With SCAN+rVV10, we obtain for Fe substituting for Sb in Sb2Se2Te (R-3m) (1 in 14) a net spin magnetic moment per cell of 5 Bohr magnetons and a largest on-site spin moment of 3.588 Bohr magnetons. With GGA-PBEsol, we obtain for Cu2Ag2Ba2Se3S (Cm) (remark: doubtful: the cell and its end members may not have kept one structure) an energy of mixing ΔE_mix (reference states: BaAgCuSe2 and BaAgCuS2, both in space group Cmme) of -2.039 meV/atom. With MS1, we obtain for an atomically thin sheet of MoWTe4 (Cmm2) (1 layer) a conduction band minimum below the vacuum level of 3.78 eV. Calculations on an atomically thin sheet of SnSb3Te6 (Cm) (1 layer) with SOGGA yield a DOS within ~0.2 eV of E_F of 0.388 states/eV per atom. With HSE06 hybrid DFT, we obtain for Ge3Se2O4 (P1) an average bond length from Se to its 2 closest atoms of 2.340 Å. Calculations on a neutral In interstitial in ScIn2AlN4 (P3m1) (32-atom cell) with HSE06 hybrid DFT yield a calculated largest gap near E_F of 0.775 eV and a calculated highest occupied to lowest unoccupied eigenvalue gap of 0.000 eV. With AM05, we obtain for La3Ag2Al7 (R-3m) a DOS within ~0.4 eV of E_F of 0.422 states/eV per atom. Calculations on AgPdSr2 (1 1 0) (Fm-3m) (5.3 Å film) with HISS (remark: doubtful) yield a DOS within ~0.2 eV of E_F of 0.480 states/eV per atom.